r2SCAN ΔSCF on r2SCAN+rVV10 geometries predicts that an N atom (in C6H18N3Sn; bonded to 2 C and Sn, and to Hf of the surface) of the adsorbed product of the step O-H* + Sn(NMe2)4 → O-Sn(NMe2)3* + HNMe2 on hydroxylated monoclinic HfO2(-111) slab carrying 2.3 terminal OH groups, 2.3 bridging OH groups and 2.3 H2O molecules per square nanometer of surface (at a coverage of 0.76/nm²) (remark: not checked against measurements; the product may have lower forms) has a core-level N 1s binding-energy shift (relative to N bonded to 2 C and Sn in gaseous Sn(NMe2)4) of -0.35 eV, an initial-state part of the N 1s shift (relative to N bonded to 2 C and Sn in gaseous Sn(NMe2)4) of 0.83 eV and a final-state (screening) part of the N 1s shift (relative to N bonded to 2 C and Sn in gaseous Sn(NMe2)4) of -1.18 eV.